First-principles data

Within r2SCAN+rVV10, Ag2HgSnTe2S2 in Fmm2 is found to have a density of 6.21 g/cm^3.